amorphous In-Ga-Zn oxide (In:Ga:Zn = 2:1:3), Zn atom (neighbours O at 1.94, 1.95, 1.97 and 2.06 Å; nearest metal In at 3.06 Å; 2.56 Å from the defect) at an O vacancy with one H 2.1 Å away (charge 0; as H on metal; the missing O was bonded to 2 In, 1 Ga and 1 Zn; the metals nearest to the vacant site are In at 1.7 Å, In at 1.8 Å, Ga at 2.5 Å, Zn at 2.6 Å and Zn at 3.2 Å)
functional: r2SCAN meta-GGA
remark: a learned potential made the glass; this form is never the stable one in HSE06
s-orbital spin population in the atom's PAW sphere: -0.002 electrons
atomic p spin population (PAW sphere): -0.002 electrons
d contribution to the atomic spin moment inside the PAW sphere: 0.005 electrons

amorphous In-Ga mixed oxide with a molar In-to-Ga ratio of 1:5, O atom (neighbours Ga at 1.89 Å (which has 3 O), Ga at 1.90 Å (5 O), Ga at 1.93 Å (5 O); 2.57 Å from the defect) at an O vacancy with one H 2.1 Å away (charge 0; as H on metal; the missing O was bonded to 3 Ga; the metals nearest to the vacant site are Ga at 1.7 Å, Ga at 2.2 Å, Ga at 2.4 Å, Ga at 3.2 Å and Ga at 3.4 Å)
functional: r2SCAN meta-GGA
remark: a learned potential made the glass; this form is never the stable one in HSE06
s-orbital spin population in the atom's PAW sphere: 0.007 electrons
atomic p spin population (PAW sphere): 0.065 electrons

low-density non-crystalline InGaZnO₄ (mass density 4.75 g/cm³), Zn atom (neighbours O at 1.91, 1.94, 2.02 and 2.12 Å; nearest metal Ga at 2.81 Å; 6.9 Å from the defect) at an O vacancy holding one H (charge 0; as H on metal; the missing O was bonded to 1 Ga and 2 Zn; nearest metals Ga at 1.7 Å, Zn at 2.8 Å, Zn at 2.8 Å, In at 3.0 Å and In at 3.6 Å)
functional: LAK on r²SCAN geometries
remark: a learned potential made the glass; this form is never the stable one in HSE06
s-orbital spin population in the atom's PAW sphere: 0.004 electrons
atomic p spin population (PAW sphere): 0.004 electrons
d contribution to the atomic spin moment inside the PAW sphere: 0.004 electrons

In-Ga-Zn oxide (amorphous, 1:2:1 metal atomic ratio), O atom (neighbours Zn at 1.91 Å (which has 4 O), Ga at 1.94 Å (4 O), Zn at 2.14 Å (5 O), In at 2.15 Å (6 O); 3.27 Å from the defect) at an O vacancy with two H 2.4 and 2.7 Å away (charge +1; as H2; the missing O was bonded to 1 In, 1 Ga and 1 Zn; the metals nearest to the vacant site are Ga at 2.0 Å, Zn at 2.0 Å, In at 2.9 Å, Ga at 3.1 Å and Ga at 3.2 Å)
functional: LAK on r²SCAN geometries
remark: a learned potential made the glass; this form is never the stable one in HSE06
s-orbital spin population in the atom's PAW sphere: 0.003 electrons
atomic p spin population (PAW sphere): 0.042 electrons

In-Ga-Zn oxide (amorphous, 4:1:1 metal atomic ratio), Ga atom (neighbours O at 1.81, 1.85 and 1.87 Å; nearest metal Zn at 2.67 Å; 1.96 Å from the defect) with the most spin in its sphere at an O vacancy (charge +1; the missing O was bonded to 2 In, 1 Ga and 1 Zn; nearest metals Zn at 1.9 Å, Ga at 2.0 Å, In at 2.5 Å, In at 2.7 Å and Ga at 3.2 Å)
functional: HSE06 on r²SCAN geometries
remark: a learned potential made the glass; the structure isn't a minimum in HSE06; this form is never the stable one in HSE06
s-orbital spin population in the atom's PAW sphere: 0.066 electrons
atomic p spin population (PAW sphere): 0.108 electrons
d contribution to the atomic spin moment inside the PAW sphere: 0.010 electrons

amorphous Ga-Zn mixed oxide with a molar Ga-to-Zn ratio of 2:1, Ga atom (neighbours O at 1.83, 1.90, 1.93 and 2.01 Å; nearest metal Ga at 2.88 Å; 1.76 Å from the defect) at an O vacancy (charge +1; the missing O was bonded to 2 Ga and 1 Zn; nearest metals Ga at 1.7 Å, Ga at 1.8 Å, Zn at 2.1 Å, Zn at 3.1 Å and Ga at 3.3 Å)
functional: HSE06 on r²SCAN geometries
remark: a learned potential made the glass; this form is never the stable one in HSE06
s-orbital spin population in the atom's PAW sphere: 0.026 electrons
atomic p spin population (PAW sphere): 0.035 electrons
d contribution to the atomic spin moment inside the PAW sphere: 0.012 electrons

amorphous Ga-Zn mixed oxide with a molar Ga-to-Zn ratio of 1:5, Ga atom (neighbours O at 1.81, 1.82, 1.88 and 1.90 Å; nearest metal Zn at 2.83 Å; 3.18 Å from the defect) at an O vacancy (charge +1; the missing O was bonded to 1 Ga and 3 Zn; nearest metals Ga at 1.7 Å, Zn at 2.0 Å, Zn at 2.6 Å, Zn at 2.8 Å and Ga at 3.2 Å)
functional: r2SCAN meta-GGA
remark: a learned potential made the glass; this form is never the stable one in HSE06
s-orbital spin population in the atom's PAW sphere: -0.001 electrons
atomic p spin population (PAW sphere): -0.002 electrons
d contribution to the atomic spin moment inside the PAW sphere: 0.001 electrons

Ga₂O₃ (amorphous), Ga atom (neighbours O at 1.84, 1.84 and 1.86 Å; H at 1.56 Å; nearest metal Ga at 3.04 Å; 1.56 Å from the defect) at an O vacancy holding one H (charge 0; as H on metal; the missing O was bonded to 4 Ga; nearest metals Ga at 1.7 Å, Ga at 2.2 Å, Ga at 2.2 Å, Ga at 2.3 Å and Ga at 3.4 Å)
functional: r2SCAN meta-GGA
remark: a learned potential made the glass; this form is never the stable one in HSE06
s-orbital spin population in the atom's PAW sphere: 0.008 electrons
atomic p spin population (PAW sphere): 0.011 electrons
d contribution to the atomic spin moment inside the PAW sphere: 0.003 electrons

In-Ga-Zn oxide (amorphous, 2:3:1 metal atomic ratio), Ga atom (neighbours O at 1.80, 1.85 and 1.93 Å; nearest metal In at 2.99 Å; 1.68 Å from the defect) with the most spin in its sphere at an O vacancy with one H 2.3 Å away (charge 0; as H on metal; the missing O was bonded to 2 In and 1 Ga; the metals nearest to the vacant site are Ga at 1.7 Å, In at 1.8 Å, In at 2.5 Å, Ga at 2.9 Å and Zn at 3.1 Å)
functional: HSE06 on r²SCAN geometries
remark: a learned potential made the glass; this form is never the stable one in HSE06
s-orbital spin population in the atom's PAW sphere: 0.046 electrons
atomic p spin population (PAW sphere): 0.062 electrons
d contribution to the atomic spin moment inside the PAW sphere: 0.010 electrons

amorphous Ga-Zn mixed oxide with a molar Ga-to-Zn ratio of 5:1, Ga atom (neighbours O at 1.86, 1.92, 1.92, 2.04 and 2.13 Å; nearest metal Ga at 3.01 Å; 4.83 Å from the defect) at an O vacancy with two H 2.3 and 2.4 Å away (charge +1; as H2; the missing O was bonded to 3 Ga; the metals nearest to the vacant site are Ga at 1.7 Å, Ga at 2.6 Å, Ga at 2.8 Å, Ga at 2.9 Å and Ga at 3.4 Å)
functional: r2SCAN meta-GGA
remark: a learned potential made the glass; this form is never the stable one in HSE06
s-orbital spin population in the atom's PAW sphere: 0.004 electrons
atomic p spin population (PAW sphere): 0.002 electrons
d contribution to the atomic spin moment inside the PAW sphere: 0.001 electrons

amorphous Ga-Zn mixed oxide with a molar Ga-to-Zn ratio of 1:2, Zn atom (neighbours O at 1.88, 1.98 and 2.20 Å; H at 1.94 Å; nearest metal Zn at 2.59 Å; 1.68 Å from the defect) at an O vacancy holding one H (charge 0; as H on metal; the missing O was bonded to 1 Ga and 3 Zn; nearest metals Zn at 1.7 Å, Zn at 2.0 Å, Zn at 2.1 Å, Ga at 2.2 Å and Zn at 3.3 Å)
functional: HSE06 on r²SCAN geometries
remark: a learned potential made the glass; this form is never the stable one in HSE06
s-orbital spin population in the atom's PAW sphere: 0.028 electrons
atomic p spin population (PAW sphere): 0.032 electrons
d contribution to the atomic spin moment inside the PAW sphere: 0.018 electrons

amorphous In-Ga-Zn oxide (In:Ga:Zn = 4:2:3), In atom (neighbours O at 2.11, 2.12, 2.13, 2.18, 2.19 and 2.36 Å; nearest metal Zn at 3.12 Å; 7.28 Å from the defect) at an O vacancy holding one H (charge 0; as H on metal; the missing O was bonded to 1 In, 1 Ga and 1 Zn; nearest metals Ga at 2.1 Å, Zn at 2.2 Å, In at 2.5 Å, Zn at 3.0 Å and Zn at 3.5 Å)
functional: r2SCAN meta-GGA
remark: a learned potential made the glass; it may ionize in a larger cell; this form is never the stable one in HSE06
s-orbital spin population in the atom's PAW sphere: 0.002 electrons
atomic p spin population (PAW sphere): 0.001 electrons
d contribution to the atomic spin moment inside the PAW sphere: 0.000 electrons

In-Ga-Zn oxide (amorphous, 1:3:6 metal atomic ratio), O atom (neighbours Ga at 1.86 Å (which has 3 O), Zn at 1.93 Å (5 O), Zn at 1.99 Å (4 O); 3.92 Å from the defect) at an O vacancy holding one H (charge 0; as H on metal; the missing O was bonded to 2 Ga and 2 Zn; nearest metals Ga at 1.8 Å, Ga at 2.1 Å, Zn at 2.5 Å, Zn at 2.9 Å and Zn at 2.9 Å)
functional: LAK on r²SCAN geometries
remark: a learned potential made the glass; this form is never the stable one in HSE06
s-orbital spin population in the atom's PAW sphere: 0.008 electrons
atomic p spin population (PAW sphere): 0.077 electrons

amorphous In-Zn oxide (In:Zn = 2:1), In atom (neighbours O at 2.03, 2.10 and 2.14 Å; nearest metal In at 3.08 Å; 2.28 Å from the defect) with the most spin in its sphere at an O vacancy holding one H (charge 0; as H on metal; the missing O was bonded to 3 In; nearest metals In at 1.8 Å, In at 2.3 Å, In at 2.3 Å, Zn at 3.1 Å and In at 3.5 Å)
functional: r2SCAN meta-GGA
remark: a learned potential made the glass; it may ionize in a larger cell; this form is never the stable one in HSE06
s-orbital spin population in the atom's PAW sphere: 0.075 electrons
atomic p spin population (PAW sphere): 0.062 electrons
d contribution to the atomic spin moment inside the PAW sphere: 0.005 electrons

In-Ga-Zn oxide (amorphous, 1:4:1 metal atomic ratio), Ga atom (neighbours O at 1.85, 1.86, 1.86 and 1.89 Å; nearest metal Ga at 3.17 Å; 4.64 Å from the defect) at an O vacancy holding one H (charge 0; as H on metal; the missing O was bonded to 3 Ga; nearest metals Ga at 1.8 Å, Ga at 2.1 Å, Ga at 2.3 Å, Zn at 2.8 Å and Ga at 3.1 Å)
functional: LAK on r²SCAN geometries
remark: a learned potential made the glass; this form is never the stable one in HSE06
s-orbital spin population in the atom's PAW sphere: 0.007 electrons
atomic p spin population (PAW sphere): 0.005 electrons
d contribution to the atomic spin moment inside the PAW sphere: 0.001 electrons

amorphous In-Ga mixed oxide with a molar In-to-Ga ratio of 3:1, O atom (neighbours In at 2.06 Å (which has 5 O), In at 2.07 Å (5 O), In at 2.14 Å (5 O); 1.8 Å from the defect) at an O vacancy with one H 3.2 Å away (charge 0; as H on metal; the missing O was bonded to 4 In; the metals nearest to the vacant site are In at 1.9 Å, In at 2.0 Å, In at 2.4 Å, In at 3.8 Å and In at 3.8 Å)
functional: r2SCAN meta-GGA
remark: a learned potential made the glass; it may ionize in a larger cell; this form is never the stable one in HSE06
s-orbital spin population in the atom's PAW sphere: 0.005 electrons
atomic p spin population (PAW sphere): 0.030 electrons

amorphous In-Zn oxide (In:Zn = 1:1), O atom (neighbours Zn at 1.94 Å (which has 3 O), Zn at 2.01 Å (4 O), In at 2.11 Å (5 O), In at 2.19 Å (6 O); 2.62 Å from the defect) at an O vacancy with one H 2.7 Å away (charge 0; as H on metal; the missing O was bonded to 2 In and 1 Zn; the metals nearest to the vacant site are In at 1.7 Å, Zn at 2.1 Å, In at 2.2 Å, In at 3.1 Å and Zn at 3.7 Å)
functional: LAK on r²SCAN geometries
remark: a learned potential made the glass; this form is never the stable one in HSE06
s-orbital spin population in the atom's PAW sphere: 0.003 electrons
atomic p spin population (PAW sphere): 0.040 electrons

amorphous In-Zn mixed oxide with a molar In-to-Zn ratio of 1:5, O atom (neighbours Zn at 1.95 Å (which has 4 O), Zn at 1.96 Å (5 O), Zn at 1.99 Å (4 O), In at 2.15 Å (4 O); 3.33 Å from the defect) at an O vacancy holding one H (charge 0; as H on metal; the missing O was bonded to 2 In and 1 Zn; nearest metals Zn at 2.0 Å, In at 2.1 Å, In at 2.6 Å, Zn at 2.8 Å and Zn at 3.0 Å)
functional: HSE06 on r²SCAN geometries
remark: a learned potential made the glass; it may ionize in a larger cell; this form is never the stable one in HSE06
s-orbital spin population in the atom's PAW sphere: 0.003 electrons
atomic p spin population (PAW sphere): 0.035 electrons

amorphous In-Ga oxide (In:Ga = 2:1), H atom (neighbours Ga at 1.60 Å (which has 3 O), Ga at 2.05 Å (4 O); nearest O at 2.52 and 2.68 Å) at an O vacancy holding one H (charge 0; as H on metal; the missing O was bonded to 2 In and 2 Ga; nearest metals Ga at 1.9 Å, Ga at 2.1 Å, In at 2.2 Å, In at 2.6 Å and Ga at 3.4 Å)
functional: HSE06 on r²SCAN geometries
remark: a learned potential made the glass; the structure isn't a minimum in HSE06; it may ionize in a larger cell; this form is never the stable one in HSE06
s-orbital spin population in the atom's PAW sphere: 0.007 electrons

amorphous In-Ga mixed oxide with a molar In-to-Ga ratio of 1:1, In atom (neighbours O at 2.09, 2.10, 2.14, 2.21 and 2.30 Å; nearest metal Ga at 3.13 Å; 2.06 Å from the defect) at an O vacancy (charge +1; the missing O was bonded to 1 In and 2 Ga; nearest metals Ga at 1.6 Å, In at 2.1 Å, Ga at 2.8 Å, In at 3.4 Å and Ga at 3.5 Å)
functional: LAK on r²SCAN geometries
remark: a learned potential made the glass
s-orbital spin population in the atom's PAW sphere: 0.027 electrons
atomic p spin population (PAW sphere): 0.029 electrons
d contribution to the atomic spin moment inside the PAW sphere: 0.013 electrons

amorphous Ga-Zn mixed oxide with a molar Ga-to-Zn ratio of 1:1, Zn atom (neighbours O at 1.95, 1.98, 1.98 and 2.13 Å; nearest metal Zn at 2.66 Å; 4.02 Å from the defect) at an O vacancy holding one H (charge 0; as H on metal; the missing O was bonded to 1 Ga and 3 Zn; nearest metals Zn at 1.9 Å, Zn at 2.1 Å, Ga at 2.1 Å, Zn at 3.0 Å and Ga at 3.3 Å)
functional: LAK on r²SCAN geometries
remark: a learned potential made the glass; the structure isn't a minimum in HSE06; it may ionize in a larger cell; this form is never the stable one in HSE06
s-orbital spin population in the atom's PAW sphere: 0.016 electrons
atomic p spin population (PAW sphere): 0.009 electrons
d contribution to the atomic spin moment inside the PAW sphere: 0.007 electrons

In-Ga-Zn oxide (amorphous, 3:1:2 metal atomic ratio), Ga atom (neighbours O at 1.94, 1.95, 1.99 and 2.01 Å; H at 1.65 Å; nearest metal Ga at 2.97 Å; 1.65 Å from the defect) at an O vacancy holding one H (charge 0; as H on metal; the missing O was bonded to 2 In and 1 Ga; nearest metals Ga at 1.8 Å, In at 2.4 Å, In at 2.5 Å, Ga at 3.1 Å and Zn at 3.2 Å)
functional: HSE06 on r²SCAN geometries
remark: a learned potential made the glass; it may ionize in a larger cell; this form is never the stable one in HSE06
s-orbital spin population in the atom's PAW sphere: 0.012 electrons
atomic p spin population (PAW sphere): 0.020 electrons
d contribution to the atomic spin moment inside the PAW sphere: 0.004 electrons

In-Ga-Zn oxide (amorphous, 2:1:2 metal atomic ratio), O atom (neighbours Ga at 1.83 Å (which has 3 O), Zn at 1.96 Å (4 O), In at 2.12 Å (5 O); 3.17 Å from the defect) at an O vacancy holding one H (charge 0; as H on metal; the missing O was bonded to 2 Ga and 1 Zn; nearest metals Ga at 1.7 Å, Zn at 1.9 Å, Ga at 2.3 Å, Zn at 3.0 Å and In at 3.4 Å)
functional: LAK on r²SCAN geometries
remark: a learned potential made the glass; it may ionize in a larger cell; this form is never the stable one in HSE06
s-orbital spin population in the atom's PAW sphere: 0.007 electrons
atomic p spin population (PAW sphere): 0.047 electrons

In-Ga-Zn oxide (amorphous, 1:1:2 metal atomic ratio), O atom (neighbours Ga at 1.86 Å (which has 3 O), Zn at 1.96 Å (4 O), Zn at 2.09 Å (5 O), Zn at 2.10 Å (4 O); 3.26 Å from the defect) at an O vacancy with one H 3.4 Å away (charge 0; as H on metal; the missing O was bonded to 2 Ga and 1 Zn; the metals nearest to the vacant site are Ga at 1.3 Å, Ga at 2.0 Å, Zn at 2.6 Å, Zn at 3.1 Å and Zn at 3.4 Å)
functional: LAK on r²SCAN geometries
remark: a learned potential made the glass; this form is never the stable one in HSE06
s-orbital spin population in the atom's PAW sphere: 0.003 electrons
atomic p spin population (PAW sphere): 0.061 electrons